DFT results

At the r2SCAN+rVV10 level, the band of the bend of OH bonded to Si (mixed with the Si-O stretch of OH bonded to Si; motion of the slab's own bonds; 5 modes per cell) at the reacting site after the step Sn-O-H* + HfCl4 → Sn-O-HfCl3* + HCl (earlier: SnCl4 binds at O-H and loses Cl as HCl, then H2O replaces the grafted group's Cl with OH, releasing HCl (three times)) on α-cristobalite SiO2(101) with 4.9 single silanols per nm² (1.6 nm² cell) (remark: such values missed their lab check in r2SCAN+rVV10; the product may have lower forms) shows a harmonic frequency ω of the band's lowest-frequency mode of 863 cm-1, a harmonic wave number of the uppermost mode in the band of 915 cm-1, a harmonic wavenumber for polarization perpendicular to the surface of 896 cm-1 and a band position (harmonic, electric vector parallel to the surface) of 887 cm-1.